According to DFT (PBEsol), Hf2Si (dihafnium silicide) (I4/mcm, tetragonal) has a magnetic moment per atom of 0.00 μ_B/atom.
At the r2SCAN meta-GGA level, antiperovskite CuCo3N shows a heat of formation of 0.05 eV/atom.
According to HSE06 hybrid DFT, ZrTiO4 (P21212) has an a-axis lattice thermal conductivity at 300 K (BTE, HSE06) of 3.83 W/mK, a lattice contribution to the thermal conductivity along b at 300 K (Boltzmann transport, HSE06 hybrid functional) of 4.26 W/mK, a lattice part of the thermal conductivity parallel to c at 300 K (Boltzmann transport theory, HSE06 hybrid DFT) of 2.77 W/mK, a phonon MFP at 50% of cumulative κ_L at 300 K from the HSE06 Boltzmann transport equation of 20.6 nm, a mean phonon thermal conductivity κ_ph at 300 K for isotopically pure material (Boltzmann transport, HSE06) of 3.63 W/mK and a relative weight of the four-phonon channel in the scattering of phonons that carry heat, from HSE06-based Boltzmann transport at 300 K of 12.9 %.
According to r2SCANh, SrCa(O2)2 (C2) has a magnetic moment per atom of 0.00 μ_B/atom.
At the HSE06 hybrid DFT level, SnScCuS3 (Pnma, orthorhombic) shows a heat of formation of -1.09 eV/atom.
At the r2SCAN meta-GGA level, Sc5Se5S (C2/m) shows a volume per atom of 21.3 Å³/atom.
According to HSE06 hybrid DFT, ordered RaHf0.75Ti0.25O3 (P4/mmm, tetragonal) (carriers: holes) has a smallest eigenvalue of the HSE06 hole effective mass tensor of 1.02 m_e, a m_h* in the heaviest direction (HSE06) of 3.46 m_e, an assured m*_DOS,h (HSE06) of 1.23 m_e, a hole Fermi surface complexity factor (HSE06) of 0.9, an assured HSE06 complexity factor for holes of 0.9 and a minimum vertical separation between the two highest valence bands near the VBM (HSE06) of 0.03 eV.
According to vdW-DF3-opt2, NbSe5 (P-1, triclinic) has a theoretical energy band gap of 0.00 eV.
According to r2SCAN meta-GGA, HfSi2O6 (C2/c, monoclinic) has a volume per atom of 12.7 Å³/atom.
At the r2SCANh level, Sn2BeMgP4 (I-4, tetragonal) shows an ε(0) of 10.9.
At the HSE06 hybrid DFT level, Be2Ac2O5 (C2/c, monoclinic) shows a theoretical energy band gap of 5.88 eV.
According to HSE06 hybrid DFT, NdAlO3 (R-3c) (remark: 4f levels left out) has a theoretical energy band gap of 5.74 eV.